Computed values

1. Ba8Nb7O24 (P-3m1): DFT (r2SCAN) shear modulus 74 GPa, Young's modulus 189 GPa
2. Cu4 Fe1 Ge2 S7 (C2): hybrid DFT (HSE06) computed least direct gap 1.85 eV, computed band gap with spin-orbit coupling 1.84 eV
3. Bi1 Nb1 Ti2 (P4/mmm): Ziman's formula (on r2SCAN's electron-phonon coupling, with PBEsol's spin-orbit correction) rise of the phonon-limited resistivity with temperature at 300 K in r2SCAN, with any correction for spin-orbit coupling 0.373 % per K
4. spinel MgRh2O4: hybrid DFT (HSE06) computed least direct gap 3.10 eV, computed band gap with spin-orbit coupling 3.12 eV